DFT results

Within r2SCAN+D4, monoclinic ThCs2Rb2O4 (C2/m, No. 12) is found to have a total (electronic + ionic) dielectric constant of 11.
Within GAM, rhombohedral HfCdN2 (R-3m, No. 166) is found to have a total (electronic + ionic) dielectric constant of 220.
Within GGA-PBEsol, hexagonal AlYO3 (P63cm, No. 185) is found to have a total (electronic + ionic) dielectric constant of 12. In the lab, AlYO3 (Pnma) shows a static permittivity of 16 (298 K).
Within r²SCAN, cubic AuYBa2O6 (Fm-3m, No. 225) is found to have a total (electronic + ionic) dielectric constant of 19.
Within r²SCAN, monoclinic CdLi2SiSe2STe (Cm, No. 8) (biaxially strained by +1.6% in the (001) plane) is found to have a total (electronic + ionic) dielectric constant of 9.
Within GGA-PBEsol, rhombohedral PbGe3Si2N8 (R3m, No. 160) is found to have a total (electronic + ionic) dielectric constant of 18.
LiNbO3-type ZnSnO3 (R3c) was studied in r2SCAN+D3(BJ)-ATM, where its total (electronic + ionic) dielectric constant equals 15.
tetragonal scheelite BiVO4 (I41/a) (-1% uniaxial strain along [001]) was studied in r2SCAN+D3(BJ), where its total (electronic + ionic) dielectric constant equals 58. When unstrained BiVO4 (C2/c) is measured, the static permittivity is 68 (ceramic, microwave frequency).